At the HSE06 level, a Ta dopant on an In site in monoclinic indium aluminum nitride (InAl7N8) (Cm) (an ordered alloy) shows a ZPL energy for hole capture by the +1 charge state of 3.37 eV, a lattice relaxation energy for hole capture by the +1 charge state of 0.72 eV, a mean phonon energy of the q → q + 1 hole-capture transition with q = +1 of 90 meV, a lower-bound Huang-Rhys factor for capture of a hole by the defect with charge +1 of 7.9, a classical energy barrier for hole capture by multiphonon emission at charge +1 of 2.46 eV and a free-to-bound emission peak (radiative hole capture, initial q = +1) of 2.65 eV.
At the r²SCAN with HSE06 band edges level, an interstitial Fe atom in zinc-blende BP (F-43m) (remark: a lower state may be missing) shows a ZPL energy for electron capture by the +1 charge state of 1.49 eV, a Franck-Condon shift dFC for capture of an electron by a center of charge +1 of 0.12 eV, a mean phonon energy of the q → q − 1 electron-capture transition with q = +1 of 59 meV, a lower-bound Huang-Rhys factor for capture of an electron by the defect with charge +1 of 2.0, a classical electron capture barrier ΔEb (initial charge +1) of 4.01 eV and a photoluminescence linewidth at room temperature for recombination of a conduction-band electron with the defect in charge state +1 of 0.22 eV.